## Al(N(CH3)2)2(EtCp) adsorbed on Al-terminated Ni2Al3(10-11)
detailed balance with unit sticking on optB88-vdW//rev-vdW-DF2 results
remark: the same calculation in rev-vdW-DF2 missed its lab check on binding energies; an adsorbate's ring lies on the surface, and has nearly left its metal
log10 of the desorption rate constant in s⁻¹ (200 °C): -14.5
log10 of the desorption rate constant in s⁻¹ (300 °C): -8.1
log10 of the desorption rate constant in s⁻¹ (400 °C): -3.6

## hafnium carbide (HfC) in Fm-3m, Fe impurity, element-rich limits at μi = μi(pure element) or where a vacancy formation energy reaches zero, other compounds neglected
r2SCAN meta-GGA results
remark: this method missed its lab check; this route is in doubt
equilibrium activation energy of diffusion by Hf vacancies, from its most stable site (Hf-rich): 11.57 eV
equilibrium activation energy of diffusion by Hf vacancies, from its most stable site (C-rich): 10.12 eV

## a-InGaO (In:Ga = 3:1), O atom (bonded to 4 In; 3.66 Å from the defect) at interstitial H (charge -1; as a hydroxyl; nearest metals In at 2.5 Å, In at 2.6 Å, In at 2.8 Å, In at 3.0 Å and In at 3.3 Å)
LAK on r2SCAN geometries results
remark: such values missed their lab check; a learned potential made the glass; it may ionize in a larger cell; metals trap two of the electrons, and in HSE06 such forms are almost never as stable as charge +1
quadrupole coupling C_Q of ¹⁷O: 0.99 MHz

## the gas-phase protolysis Rh(CH2CHCHCH2)Cp + HI → Rh(CH2CHCHCH2)I + CpH
r2SCAN-D4//ωB97X-D3(BJ) results
remark: the same calculation in ωB97M-V missed its lab check on transition metals' reaction enthalpies
reaction enthalpy at 298 K: 63.5 kJ/mol

## wurtzite aluminum nitride, phosphorus substituting for aluminum (PAl), M_tot = 1 μ_B at q = -1, M_tot = 0 μ_B at q = -2
r2SCAN meta-GGA results
remark: one charge is never the lowest (negative U); such values missed their lab check
relaxation energy (charge -1, from the geometry of charge -2): 0.86 eV
Huang Rhys factor (charge -1, from the geometry of charge -2): 15
effective phonon energy (charge -1, along the -1/-2 configuration coordinate): 51 meV
relaxation energy (charge -2, from the geometry of charge -1): 0.94 eV
Huang Rhys factor (charge -2, from the geometry of charge -1): 16
effective phonon energy (charge -2, along the -1/-2 configuration coordinate): 52 meV

## surface-hydroxylated anatase TiO2(001) (4.7 OH_t/nm²), N atom (in C2H8NOTi; bonded to H, 2 C and Ti; donating an H bond to O) of the adsorbed product of the step (O)2Ti(NMe2)2* + H2O → (O)2Ti(NMe2)(OH)* + HNMe2 (earlier: Ti(NMe2)4 binds at O-H and loses NMe2 as HNMe2, then the grafted group loses NMe2 as HNMe2 to another O-H), coverage 0.78 × 10¹⁴ cm⁻²
r2SCAN+rVV10 results
remark: the real surface's full reconstruction is left out; one NMe2 had taken a further hydrogen beforehand, which the equation doesn't show; the product may have lower forms
bond length N-H: 1.05 Å
bond length N-C: 1.48 Å
bond length N-Ti: 2.09 Å
hydrogen-bond length from H to its acceptor (donated to O): 1.73 Å
height above the adsorbate-free surface's top heavy atom: 1.8 Å

## AlI3 adsorbed on the Al-terminated Al3Ti(110) surface pre-covered by 17.9 Ti nm⁻², supercell area of 1.4 nm²
r2SCAN+rVV10//rev-vdW-DF2 results
remark: the same calculation in rev-vdW-DF2 missed its lab check on clean surfaces; the surface itself rearranges; the program warned about an electronic state; an adsorbate has partly split; it may split as it lands
adsorption energy (negative if bound): -4.32 eV

## Ge(111) with one H on each top Ge atom, etch step (*Ge)2GeI2 + I(g) → (*Ge)GeI3 + *Ge• (I• breaking the Ge-Ge back bond; once the site has reacted with 1 HI), 1.25 nm² supercell
r2SCAN+rVV10 results
remark: its electronic state is in doubt; without the halogen atom's spin-orbit coupling
zero-point correction to the transition-state energy (relative to the separated reactants): -0.01 eV
zero-point correction to the reaction energy (from the separated reactants to the product): -0.01 eV

## free-standing 2H-MoTe2 monolayer with an adsorbed Ge atom
HSE06 hybrid DFT results
remark: such sites, shapes and spins missed their lab check
height of the Ge atom above the sheet's outer atomic plane (charge +1): 2.09 Å
Bader charge of the Ge atom (charge +1): 0.41 e
net spin moment (charge 0): 2 μB
distance from the Ge atom to its nearest neighbour, Te (charge 0): 2.63 Å
height of the Ge atom above the sheet's outer atomic plane (charge 0): 2.56 Å
Bader charge of the Ge atom (charge 0): 0.07 e

## an O dangling bond (backed by one Si) near the interface of SiO2 on Si0.5Ge0.5(001) strained to Si, 5.3 Å into the amorphous SiO2 from interface 1, total charge 0, reaction: O-H + H′2 → O-H′ + HH′
HSE06 hybrid DFT results
remark: one path at one site in one model; the products have a lower arrangement; this method missed its lab check
energy of the final state relative to the neutral passivated site alone and H2 in the gas: 0.08 eV

## pre-reaction complex for the gas-phase abstraction reaction IrCl(CO)3 + CH3 → Ir(CO)3 + CH3Cl, calculated as a doublet
ωB97X-D3(BJ) results
entropy at 298 K and 1 bar relative to the separated reactants: -143.8 J/(mol K)
Ir-C distance (additional bond between the two reactants): 2.15 Å
Ir-C Mayer bond order (additional bond between the two reactants): 0.82
total Hirshfeld charge on the first reactant's atoms: 0.08 e
net spin population on the first reactant's atoms: 0.82

## a-SiO2 slab with a surface OH concentration of 4.1 per nm², reaction O-H* + SiI4 → O-SiI3* + HI (first ligand exchange), cell area 1.45 nm²
r2SCAN+rVV10 results
remark: one patch of a glass that a learned potential made
highest occupied level of the slab (before the step, relative to vacuum): -8.14 eV
lowest unoccupied level of the slab (before the step, relative to vacuum): -1.94 eV
change in the cell's outward dipole (at the transition state, from the surface before the step): -0.57 e Å